Computed values

Compound; Symmetry; Functional; Remark; Result
Tl2VO3; Pnma; Boltzmann equation in the hybrid HSE06; without scattering by spins; "ratio of maximum to minimum directional lattice thermal conductivity at 300 K from the Boltzmann transport equation with HSE06 2.96; phonon thermal conductivity κph in the direction where it is lowest, from the Boltzmann equation with HSE06 at 300 K 0.38 W/m·K; κl,avg (HSE06, T = 300 K) 0.63 W/m·K"
La4LuBiV6O24; F222, #22; Boltzmann equation in the hybrid HSE06; -; "ratio of maximum to minimum directional lattice thermal conductivity at 300 K from the Boltzmann transport equation with HSE06 1.50; phonon thermal conductivity κph in the direction where it is lowest, from the Boltzmann equation with HSE06 at 300 K 1.34 W/m·K; average frequency-normalised phonon broadening at 300 K at the HSE06 level 4.4 %; κl,avg (HSE06, T = 300 K) 1.57 W/m·K"
Ba2CuO3; Immm, #71; Boltzmann equation in the hybrid HSE06; without scattering by spins; "ratio of maximum to minimum directional lattice thermal conductivity at 300 K from the Boltzmann transport equation with HSE06 1.26; phonon thermal conductivity κph in the direction where it is lowest, from the Boltzmann equation with HSE06 at 300 K 4.76 W/m·K; κl,avg (HSE06, T = 300 K) 5.25 W/m·K"
MgNiO2; P4/nmm, #129; Boltzmann equation in the hybrid HSE06; without scattering by spins; "ratio of maximum to minimum directional lattice thermal conductivity at 300 K from the Boltzmann transport equation with HSE06 1.53; phonon thermal conductivity κph in the direction where it is lowest, from the Boltzmann equation with HSE06 at 300 K 21.64 W/m·K; average κL at 300 K (HSE06, BTE) 29.22 W/m·K; average lattice thermal conductivity at 300 K for a grain size of 20 nm (HSE06) 8.4 W/m·K"